Computed values

C_i at the Σ5 (310)[001] STGB of CsCl-type RhAl, most energetically favourable site, 1 impurity atom per 0.84 nm² by r2SCAN meta-GGA => nearest Al neighbour distance from the C solute 2.16 Å, nearest Rh neighbour distance from the C solute 2.26 Å, Bader charge of solute C -2.44 e, atomic volume of the C solute (Voronoi) 9.6 Å3
interstitial C at the Σ5 (310)[001] symmetric tilt grain boundary in θ-CuAl2, most energetically favourable site, 1 impurity atom per 0.91 nm² by r2SCAN meta-GGA => nearest Al neighbour distance from the C solute 1.99 Å, Bader charge of solute C -3.09 e, atomic volume of the C solute (Voronoi) 10.2 Å3